NbSi₄W in Amm2, #38 by vdW-DF-cx -> density of states within about 0.2 eV of the Fermi level 0.586 states/eV per atom